Calculated properties

At the DFT (PBEsol) level, Al substituting for Fe (site 1 of 2) in Cs7Fe4F15 (space group P21/c) (1 in 8) shows a ΔE_sub of -4.21 eV.

At the DFT (r2SCAN) level, Re substituting for Si (ReSi) in stishovite (silica) (space group P4₂/mnm) (1 in 16) (remark: doubtful) shows a ΔE_sub of 6.48 eV.

At the MACE-MPA-0 (machine-learned potential) level, Hf substituting for Cu in SrCu2O3 (space group Cmmm) (1 in 12) shows a ΔE_sub of -6.36 eV.

At the PET-MAD-S 1.6 (machine-learned potential) level, Al substituting for Sn (next to 3 S and 3 Se) in Pb3Sn3S4Se2 (space group P-1) (1 in 9) shows a ΔE_sub of -0.91 eV.

According to r²SCAN+SOC, Ag substituting for Pt (AgPt) in Al₆PtSr (space group P4/mmm) (1 in 4) has a ΔE_sub of 2.83 eV.

At the optB88-vdW level, As substituting for N (site 3 of 7) in Y2Sc3In2N7 (space group R3m) (1 in 21) (remark: doubtful: it includes the strain energy of another functional's geometry) shows a ΔE_sub of 3.99 eV.

At the hybrid DFT (HSE06) level, Bi substituting for Ti (BiTi) in anatase (titanium dioxide) (1 in 10) shows a ΔE_sub of 8.62 eV.

According to hybrid DFT (HSE06), W substituting for Mg (WMg) in Mg₂C₃ (magnesium sesquicarbide) (space group C2/m) (1 in 16) has a ΔE_sub of 2.95 eV.

At the hybrid DFT (HSE06) level, Hg substituting for Ga (HgGa) (site 2 of 3) in GaMn (space group R-3m) (1 in 13) (remark: doubtful: it includes the strain energy of another functional's geometry) shows a ΔE_sub of 0.00 eV.

At the BLYP level, In substituting for Zr (InZr) in a sheet of PtZrSSe₃ (1 in 6) (remark: doubtful: it includes the strain energy of another functional's geometry) shows a ΔE_sub of 3.79 eV.

At the r²SCAN+rVV10 level, B substituting for Ge (BGe) (site 2 of 3) in Ge₃Zr₂TiO₉ (space group P3) (1 in 9) shows a ΔE_sub of 0.75 eV.

At the r²SCAN+D3(BJ) level, Se substituting for Sn in cubic BaSnO3 (space group Pm-3m) (1 in 8) shows a ΔE_sub of 4.49 eV.

According to DFT (PBEsol), Cd substituting for Li in layered LiRhO2 (space group R-3m) (1 in 13) has a ΔE_sub of 4.02 eV.

According to SevenNet-l3i5 (machine-learned potential), Zn substituting for Mn in CrMnPd6 (space group P4/mmm) (1 in 4) has a ΔE_sub of -0.36 eV.

At the r²SCAN+D3(BJ) level, Nb substituting for S (NbS) in MgBaS₂O₈ (space group R-3) (1 in 8) shows a ΔE_sub of 0.10 eV.

At the hybrid DFT (HSE06) level, Cd substituting for Ge in Mg2GeO4 (space group Fd-3m) (1 in 8) (remark: doubtful: it includes the strain energy of another functional's geometry) shows a ΔE_sub of 7.96 eV.